First-principles data

With DFT (PBEsol), we obtain for a 2-atom molybdenum cluster supported on monolayer HfS2 in the 1T phase (minimum-energy configuration found, non-reacted with the surface) (remark: the same calculation in r2SCAN+rVV10 missed its lab check; rests on an intact structure that is metastable against reacting with the surface) an island binding energy per atom with respect to well-separated adatoms (> 0 if bound) of -0.46 eV, a detachment energy of one atom to an isolated adatom of -0.91 eV, a formation energy per metal atom (reference: bulk metal) of 2.94 eV and a mean adsorption energy per atom relative to free atoms (positive = exothermic) of 4.18 eV.
Calculations on 4-atom Sb nanocluster on ML h-BN (minimum-energy configuration found, non-reacted with the surface) with rev-vdW-DF2 (remark: the same calculation in r2SCAN+rVV10 missed its lab check) yield an island binding energy per atom with respect to well-separated adatoms (> 0 if bound) of 2.36 eV, a detachment energy of one atom to an isolated adatom of 3.83 eV, a mean adsorption energy per atom relative to free atoms (positive = exothermic) of 2.53 eV and a fragmentation energy into adsorbed clusters of 2 and 2 atoms of 2.88 eV.
With rev-vdW-DF2, we obtain for Mg_4 on single-layer WSe2 (minimum-energy configuration found, non-reacted with the surface) (remark: the same calculation in r2SCAN+rVV10 missed its lab check) an island binding energy per atom with respect to well-separated adatoms (> 0 if bound) of 0.24 eV, a formation energy per metal atom (reference: bulk metal) of 0.87 eV, a mean adsorption energy per atom relative to free atoms (positive = exothermic) of 0.51 eV and a fragmentation energy into adsorbed clusters of 2 and 2 atoms of 0.54 eV.
Calculations on Ti_2 on fully CH3-terminated Si(111) (one CH3 on each top Si atom) (minimum-energy configuration found, non-reacted with the surface) with r²SCAN+rVV10 (remark: this method missed its lab check; an atom lies within the surface; may include a change of the surface itself; rests on an intact structure that is metastable against reacting with the surface; the flat form isn't level) yield an island binding energy per atom with respect to well-separated adatoms (> 0 if bound) of -0.48 eV and a detachment energy of one atom to an isolated adatom of -0.95 eV.